First-principles data

Task: estimate the r²SCAN result for NiPdSn (P2₁/m).
Answer: average partial charge on nickel by Bader partitioning -0.15 e, average partial charge on palladium by Bader partitioning -0.44 e and average partial charge on tin by Bader partitioning 0.59 e

Q: What does r²SCAN give for CaLa₂Sn (P4/mmm) (remark: metallic, and in good metals electrons carry most of the heat)?
A: The Pugh ratio (K/G) is 1.69, the speed of longitudinal sound waves is 3.51 km s⁻¹, the shear wave velocity is 2.02 km s⁻¹, the average sound velocity is 2.24 km s⁻¹, the Debye temperature (Θ_D) is 210 K and the κ_min is 0.42 W/m-K.

Q: What does r²SCAN give for La6MgCo2 (Immm)?
A: The plasma energy ħω_p is 1.86 eV, the root mean square (RMS) electron velocity on the Fermi surface is 1.83 ×10⁵ m/s, the product of electrical resistivity ρ and carrier mean free path λ is 28.4 ×10⁻¹⁶ Ω m², the ω_p,min is 1.71 eV, the Drude plasma energy (maximum over directions) is 2.03 eV and the ρ_0λ along the best axis is 24.9 ×10⁻¹⁶ Ω m².

Q: What does r²SCAN give for KNa₂CuF₈ (P1̄)?
A: The average electron effective mass is 17.00 m₀.